Compound; Symmetry; Case; Theory; Remark; Shortest nearest-neighbor distance [Å]
SnGeO4; P21/c; -; DFT (PBEsol); -; 1.870
SnSiO4; C2221; -; DFT (PBEsol); doubtful; 1.631
niobium dioxide (NbO2); C2/m; -; DFT (PBE); -; 1.787
Al5Cu4Ni; Cm; -; DFT (PBE); -; 2.350
TiHfSiGe; Pm; -; DFT (PBEsol); -; 2.456
InCo2Sb; P21; -; DFT (PBEsol); -; 2.499
CoNiGeSi; P21; -; DFT (PBE); -; 2.360
monoclinic lanthanum tantalate; P21/c; -; DFT (PBEsol); -; 1.923
scandia (Sc2O3); C2/m; -; DFT (PBEsol); -; 1.990
Ta3Ge4Si2; C2; -; DFT (PBEsol); -; 2.593
sodium hydride (NaH); Fm-3m; (0 0 1) facet, thickness t = 7.2 Å; r2SCAN meta-GGA; doubtful; 2.372
Al2Ga2SiO8; C2/m; -; DFT (PBEsol); -; 1.732
Al3GaPSb3; Cm; -; DFT (PBEsol); -; 2.381
titania-B; -; -; DFT-LDA; -; 1.754
Cd3MgS2Se2; Cm; -; DFT (PBEsol); -; 2.481
AlGaO3; Cc; -; r2SCAN meta-GGA; -; 1.690
Ga5As4Sb; Cm; -; DFT (PBEsol); -; 2.446
Al4RuOs; C2/m; -; DFT (PBEsol); -; 2.583
TiZrHf2N4; C2/m; -; r2SCAN meta-GGA; -; 2.191
VW2Si6; C2/m; -; DFT (PBEsol); -; 2.516
TiW4; C2/m; -; DFT (PBE); -; 2.727
Cr3S4-type tricobalt tetraselenide; -; -; DFT (PBEsol); -; 2.314
TiNb2HfC4; C2/m; -; DFT (PBEsol); -; 2.183
ZnMg2; C2/c; -; DFT (PBE); -; 2.919